Simulation summary

According to DFT-r2SCAN, vacancy-mediated migration of Sb in TiSi2 (titanium disilicide) (space group Fddd) (Si-site substitutional–vacancy pair, vacancy also on the Si site, a shortest and c longest axis) (remark: not checked against measurements; activation energies built on it missed their lab check) has a migration energy in the (001) plane of 0.94 eV, an upper bound on the migration barrier for three-dimensional diffusion of 1.03 eV and a highest saddle-point energy for solute jumps, relative to the most stable solute–vacancy pair of 0.74 eV.

At the DFT-HSE06 level, S migration by the interstitial mechanism in zinc-blende GaAs (space group F-43m) (path: the lowest for long-range travel, charge 0) shows an activation energy for migration of 0.84 eV.

At the PBEsol on r²SCAN geometries level, Os migration by the interstitial mechanism in IrSi (space group Pnma) (axes b < a < c) (remark: not checked against measurements) shows an activation energy for migration in the [010] direction of 1.92 eV, a migration energy in the (001) plane of 2.58 eV, a barrier to long-range 3D migration of 2.58 eV and a dissolution energy of Os at the rate-limiting saddle point (reference: bulk osmium) of 4.95 eV.

At the PBEsol on r²SCAN geometries level, Re migration by the interstitial mechanism in Ti2AlN (space group P63/mmc) (remark: not checked against measurements) shows a migration energy in the (001) plane of 0.71 eV and a dissolution energy of Re at the rate-limiting saddle point (reference: bulk rhenium) of 3.64 eV.